First-principles data

- MoSi<sub>2</sub> (I4/mmm), stoichiometric compound: r2SCAN + transition-state theory with r2SCAN vibrations (remark: this method missed its lab check on diffusion in compounds; a lower path may exist; uses lower magnetic states in which it wasn't relaxed; may not be converged with the cell's size) E<sub>a</sub> of Mo net-transport diffusivity (not tracer) at 300 °C, ∥ c 8.91 eV, log10 of the mass-transport (non-tracer) diffusion coefficient of Mo along the c axis in cm²/s at 100 °C -117.6, log10 of the mass-transport (non-tracer) diffusion coefficient of Mo along the c axis in cm²/s at 300 °C -75.6, log10 of the mass-transport (non-tracer) diffusion coefficient of Mo along the c axis in cm²/s at 400 °C -64.0, pre-exponential factor of the net-transport (non-tracer) diffusion coefficient of Mo along the c axis 500 cm²/s, activation volume of the non-tracer, net-transport diffusivity of Mo in the [001] direction 1.66 atomic volumes